We ran r2SCAN+rVV10 on ordered Sr0.5Ca0.5Se0.5S0.5 (space group R3m, No. 160) and found that its root-mean-square displacement of Sr along one axis at 298 K is 0.090 angstrom, its root-mean-square displacement of Ca along one axis at 298 K is 0.094 angstrom, its root-mean-square displacement of Se along one axis at 298 K is 0.090 angstrom and its root-mean-square displacement of S along one axis at 298 K is 0.091 angstrom.

We ran r2SCAN+U+rVV10 on Cs2NaMoBr6 (space group Fm-3m, No. 225) and found that its root-mean-square displacement of Cs along one axis at 298 K is 0.171 angstrom, its root-mean-square displacement of Na along one axis at 298 K is 0.140 angstrom, its root-mean-square displacement of Mo along one axis at 298 K is 0.106 angstrom and its root-mean-square displacement of Br along one axis at 298 K is 0.176 angstrom.